Calculated properties

Calculations on the (001) surface of NbAl12 (space group Im-3) (7.6 Å film) with optB88-vdW yield an E_vac − EF of 4.43 eV.
Calculations on ordered Pb2SnS2Te0.5Se0.5 (space group C2) with revPBE (remark: doubtful: it includes the strain energy of another functional's geometry) yield a ΔE_mix vs. Imm2 Pb2SnS2Se and Imm2 Pb2SnS2Te of 1.228 meV/atom.
Calculations on a neutral Nb vacancy in HfNbC2 (space group R-3m) (28-atom cell) with r²SCAN yield a mean radial displacement of the defect's first coordination shell (positive outward) of 0.099 Å and a maximum host-atom displacement of 0.112 Å.
Calculations on LiHgTe(100) (space group Pnma) (slab thickness = 15.7 Å) with PET-OMAD-S (machine-learned potential) (remark: doubtful: the cells may differ in a second way, such as a distortion that only some of them made, so their differences needn't come from the stated change) yield a γ_surf of 0.29 J/m^2.
Calculations on PdNiSi2 (space group Pmn21) with r²SCAN yield a near-Fermi-level density of states (DOS, window half-width ≈ 0.4 eV) of 0.270 states/eV per atom.
Calculations on IrRu2(0001) (space group P-3m1) (slab thickness = 6.6 Å) with PW91 yield an E_vac − EF of 5.14 eV.
With PBEsol, we obtain for MnP-type MoAs a near-Fermi-level density of states (DOS, window half-width ≈ 0.2 eV) of 0.615 states/eV per atom.
With WC, we obtain for melilite-type La2Si3N4O3(100) (slab thickness = 7.8 Å) (remark: doubtful: it includes the strain energy of another functional's geometry) a γ_surf of 2.21 J/m^2.
Calculations on WC-type TaAs(11-20) (slab thickness = 8.4 Å) with PET-OMat-S (machine-learned potential) yield a γ_surf of 1.74 J/m^2.
With LDA, we obtain for Al2MnTe4 (space group Fmm2) a largest on-site spin moment of 4.570 Bohr magnetons.
Calculations on Rh2O3(II)-type In2O3(010) (slab thickness = 8.3 Å) with PBE0@PBE yield a calculated minimum direct band gap of 2.364 eV. Measurements on bulk In2O3 (cubic, Ia-3) find a band gap of 2.8 eV.
Calculations on the (010) surface of TaIrSi2 (space group Pmn21) (11.2 Å film) with PBEsol yield an E_vac − EF of 4.39 eV.
With RPBE, we obtain for neutral Pt on the Al site (Pt_Al) (11-fold site) in Al3Pt2 (space group P-3m1) ((0001)-oriented, in-plane biaxial strain of -0.8%, supercell size 45 atoms) a near-Fermi-level density of states (DOS, window half-width ≈ 0.4 eV) of 0.221 states/eV per atom.
Calculations on the (110) surface of zinc-blende CdSe (space group F-43m) (17.2 Å film) with PBEsol yield a γ_surf of 0.34 J/m^2.
Calculations on PNbS4(100) (space group I-4) (slab thickness = 11.3 Å) with PBE (remark: doubtful: the cells may differ in a second way, such as a distortion that only some of them made, so their differences needn't come from the stated change) yield an E_vac − E_CBM of 5.36 eV.
With PET-OMat-S (machine-learned potential), we obtain for GaCuTe2(11-20) (space group R-3m) (slab thickness = 4.0 Å) a γ_surf of 0.07 J/m^2.
Calculations on WCu2S2Se2 (space group P2) with PET-OMat-S+D3(BJ) (machine-learned potential) yield a polycrystalline shear modulus in the Voigt-Reuss-Hill approximation of 20.72 GPa and a VRH Young's modulus of 51.74 GPa.
Calculations on Tl2Te5 (space group I4/m) with PBEsol yield a bulk modulus B of 19 GPa.
With WC, we obtain for the (110) surface of CsCl-type LiHg (space group Pm-3m) (4.6 Å film) (remark: doubtful: it includes the strain energy of another functional's geometry) a γ_surf of 0.64 J/m^2.
With r2SCAN+rVV10, we obtain for the (101) surface of NaBi (space group P4/mmm) (16.9 Å film) (remark: doubtful: it includes the strain energy of another functional's geometry) a γ_surf of 0.40 J/m^2.
Calculations on Y substituting for Zr (Y_Zr) in A15 SnZr3 (1 of 24 replaced) with TPSS yield a near-Fermi-level density of states (DOS, window half-width ≈ 0.4 eV) of 1.223 states/eV per atom.
With r2SCAN+SOC, we obtain for neutral Cu on the Ir site (Cu_Ir) in Al2CuIr (space group Cmme) (periodic cell with 32 atoms) a near-Fermi-level density of states (DOS, window half-width ≈ 0.4 eV) of 0.185 states/eV per atom.
Calculations on PtK2C2(11-20) (space group P-3m1) (slab thickness = 10.2 Å) with PBEsol yield an E_vac − E_CBM of 1.78 eV.
Calculations on a sheet of W2MoS3Se3 (space group Cm) (1 layer) with HSE06@PBE (remark: doubtful) yield an E_vac − E_CBM of 3.16 eV.
With PBE, we obtain for neutral Sn on the Ge site (Sn_Ge) in GeSi3C3Sn (space group P3m1) (32-atom host supercell, chemical potentials taken from the elemental phases) (remark: doubtful: it includes the strain energy of another functional's geometry) an energy of formation of 1.00 eV.
Calculations on a (001) film of RbBr (about 10 Å thick) with vdW-DF-C09 yield an E_vac − E_CBM of 0.90 eV.
Calculations on Sb substituting for Sn in TiSnS4 (space group P3m1) (1 in 4) with r2SCAN+rVV10 (remark: doubtful: the moment doesn't fit the electron count, so bands are partly filled on this k-mesh) yield a calculated occupied-unoccupied gap of 0.000 eV.
Calculations on a nanosheet of TaVTe4 (space group P2/m) (1 monolayer) with PBE+D3(BJ) yield a magnetic moment of 0.26 μB per atom.
Calculations on a neutral Al monovacancy (V_Al) (site 2 of 2) in GaAl5N6 (space group P31m) (periodic cell with 36 atoms) with r²SCAN yield a calculated maximum bandgap in the neighbourhood of the Fermi energy of 2.797 eV and a calculated occupied-unoccupied gap of 0.438 eV.
With r²SCAN, we obtain for InCuO2 (space group P3m1) a near-Fermi-level density of states (DOS, window half-width ≈ 0.2 eV) of 0.407 states/eV per atom and an avg. Fermi velocity vF of 1.945 10⁵ m/s.
Calculations on As substituting for Te (As_Te) (next to 3 Ge and 3 Sn) in Sn2GeSeTe2 (space group P3m1) (1 of 8 replaced) with SevenNet-l3i5 (machine-learned potential) yield a substitutional energy of 0.46 eV.
With HSE06, we obtain for SnPbSe2(11-20) (space group R-3m) (slab thickness = 13.0 Å) a calculated band gap of 1.15 eV.